compound; symmetry; case; method; remark; result
W; Im-3m; P migration by the interstitial mechanism, under 1 bar of P2, as if the solution stayed dilute and no compound formed; PBEsol + harmonic transition-state theory on rescaled r²SCAN geometries and vibrations; "not checked against measurements; the barrier differs much at the rougher settings that chose the path"; "log10 permeability in atoms/(m·s) at 100 °C -48.2; log10 permeability in atoms/(m·s) at 400 °C -19.3; log10 permeability in atoms/(m·s) at 800 °C -5.8"
orthorhombic titanium disilicide (TiSi₂); Fddd; interstitial O (Oᵢ) diffusion, a < b < c, along the fastest direction [100], p(H₂O) = p(H₂) = 1 bar, assuming a dilute solution and no compound formation; PBEsol + harmonic transition-state theory on rescaled r²SCAN geometries and vibrations; "not checked against measurements; reaching this path from the most stable site may cost more"; "log10 permeability in atoms/(m·s) at 100 °C -6.0; log10 permeability in atoms/(m·s) at 400 °C 5.8; log10 permeability in atoms/(m·s) at 800 °C 11.4"
cubic copper (Cu); Fm3̄m; interstitial N (Nᵢ) diffusion, NH₃ and H₂ partial pressures of 1 bar each, dilute-solution approximation, compound formation neglected; PBEsol + harmonic transition-state theory on rescaled r²SCAN geometries and vibrations; the same calculation in r2SCAN missed its lab check on diffusivities; "log10 permeability in atoms/(m·s) at 100 °C -28.4; log10 permeability in atoms/(m·s) at 400 °C -4.7; log10 permeability in atoms/(m·s) at 800 °C 6.4"
cubic molybdenum (Mo); Im3̄m; interstitial N (Nᵢ) diffusion, NH₃ and H₂ partial pressures of 1 bar each, dilute-solution approximation, compound formation neglected; RPBE + harmonic transition-state theory on rescaled r²SCAN geometries and vibrations; the same calculation in r2SCAN missed its lab check on diffusivities; "log10 permeability in atoms/(m·s) at 100 °C -6.0; log10 permeability in atoms/(m·s) at 400 °C 7.3; log10 permeability in atoms/(m·s) at 800 °C 13.6"
cubic ruthenium aluminide (RuAl); Pm3̄m; interstitial S (Sᵢ) diffusion, H₂S and H₂ partial pressures of 1 bar each, dilute-solution approximation, compound formation neglected; r²SCAN+rVV10 + harmonic transition-state theory on rescaled r²SCAN geometries and vibrations; not checked against measurements; "log10 permeability in atoms/(m·s) at 100 °C -33.8; log10 permeability in atoms/(m·s) at 400 °C -9.7; log10 permeability in atoms/(m·s) at 800 °C 1.5"
hexagonal molybdenum monocarbide (MoC); P6̄m2; interstitial H (Hᵢ) diffusion, direction of maximum diffusivity [001], in H₂ at 1 bar, extrapolated from infinite dilution, quantum tunneling and compound phases not considered; RPBE + harmonic transition-state theory on rescaled r²SCAN geometries and vibrations; "not checked against measurements; the barrier along one axis is at rougher settings; one hop wasn't confirmed by a DFT saddle, so a barrier may be higher"; "log10 permeability in atoms/(m·s) at 100 °C 3.7; log10 permeability in atoms/(m·s) at 400 °C 10.8; log10 permeability in atoms/(m·s) at 800 °C 14.1"
CuAl2; I4/mcm; B migration by the interstitial mechanism, in the fastest direction, along [001], under 1 bar each of B2H6 and H2, as if the solution stayed dilute and no compound formed; r²SCAN + harmonic transition-state theory; "not checked against measurements; beyond the dilute limit, so only a formal value"; log10 permeability in atoms/(m·s) at 800 °C 21.3
hexagonal ruthenium metal (Ru); P6₃/mmc; interstitial F (Fᵢ) diffusion, parallel to [001], where diffusion is fastest, HF and H₂ partial pressures of 1 bar each, dilute-solution approximation, ignoring compound formation; r²SCAN + harmonic transition-state theory; "not checked against measurements; reaching this path from the most stable site may cost more"; "log10 permeability in atoms/(m·s) at 100 °C -70.0; log10 permeability in atoms/(m·s) at 400 °C -31.1; log10 permeability in atoms/(m·s) at 800 °C -13.0"
cubic nickel monoaluminide (NiAl); Pm3̄m; interstitial Br (Brᵢ) diffusion, P_Br₂ = 1 bar, hypothetical dilute solution with compound formation suppressed; RPBE + harmonic transition-state theory on rescaled r²SCAN geometries and vibrations; "not checked against measurements; the small cell strains the interstitial, raising its energy; the small cell strains the saddle, raising its energy"; "log10 permeability in atoms/(m·s) at 100 °C -85.7; log10 permeability in atoms/(m·s) at 400 °C -39.7; log10 permeability in atoms/(m·s) at 800 °C -18.3"
Ni; Fm-3m; C migration by the interstitial mechanism, ferromagnetic, under 1 bar each of CH4 and H2, as if the solution stayed dilute and no compound formed; PBEsol + harmonic transition-state theory on rescaled RPBE geometries and vibrations; "the same calculation in RPBE missed its lab check on diffusivities; beyond the dilute limit, so only a formal value"; log10 permeability in atoms/(m·s) at 800 °C 13.5
cubic ruthenium monosilicide (RuSi); Pm3̄m; interstitial Cl (Clᵢ) diffusion, HCl and H₂ partial pressures of 1 bar each, dilute-solution approximation, compound formation neglected; r²SCAN + harmonic transition-state theory; "not checked against measurements; the small cell strains the interstitial, raising its energy; the small cell strains the saddle, raising its energy"; "log10 permeability in atoms/(m·s) at 100 °C -126.5; log10 permeability in atoms/(m·s) at 400 °C -62.5; log10 permeability in atoms/(m·s) at 800 °C -32.7"
tetragonal titanium trialuminide (TiAl₃); I4/mmm; interstitial Cl (Clᵢ) diffusion, fastest direction, in the (001) plane, at 1 bar Cl₂, assuming a dilute solution and no compound formation; r²SCAN+rVV10 + harmonic transition-state theory on rescaled r²SCAN geometries and vibrations; not checked against measurements; "log10 permeability in atoms/(m·s) at 100 °C -34.8; log10 permeability in atoms/(m·s) at 400 °C -11.5; log10 permeability in atoms/(m·s) at 800 °C -0.6"
hexagonal tantalum mononitride (TaN); P6̄m2; interstitial O (Oᵢ) diffusion, fastest diffusion direction [001], 1 bar O₂, dilute limit assumed, compound formation neglected; RPBE + harmonic transition-state theory on rescaled r²SCAN geometries and vibrations; "not checked against measurements; a lower path may have been missed"; "log10 permeability in atoms/(m·s) at 100 °C -41.1; log10 permeability in atoms/(m·s) at 400 °C -14.9; log10 permeability in atoms/(m·s) at 800 °C -2.8"
hexagonal hafnium (Hf); P6₃/mmc; interstitial N (Nᵢ) diffusion, fast-diffusion direction, little anisotropy, NH₃/H₂ atmosphere at 1 bar per gas, dilute-limit model excluding compound formation; r²SCAN + harmonic transition-state theory; "this method missed its lab check on diffusivities; beyond the dilute limit, so only a formal value"; "log10 permeability in atoms/(m·s) at 100 °C 35.3; log10 permeability in atoms/(m·s) at 400 °C 30.3; log10 permeability in atoms/(m·s) at 800 °C 28.1"
cubic trinickel silicide (Ni₃Si); Pm3̄m; interstitial N (Nᵢ) diffusion, NH₃ and H₂ partial pressures of 1 bar each, dilute-solution approximation, compound formation neglected; r²SCAN + harmonic transition-state theory; "not checked against measurements; reaching this path from the most stable site may cost more"; "log10 permeability in atoms/(m·s) at 100 °C -28.1; log10 permeability in atoms/(m·s) at 400 °C -5.0; log10 permeability in atoms/(m·s) at 800 °C 5.9"
tetragonal TiAlN₂; I4₁/amd; interstitial O (Oᵢ) diffusion, at rest O takes a site of N and pushes that atom out, in the fastest direction, within the (001) plane, under 1 bar each of H2O and H2, as if the solution stayed dilute and no compound formed; r²SCAN + harmonic transition-state theory; not checked against measurements; "log10 permeability in atoms/(m·s) at 100 °C -50.2; log10 permeability in atoms/(m·s) at 400 °C -19.0; log10 permeability in atoms/(m·s) at 800 °C -4.4"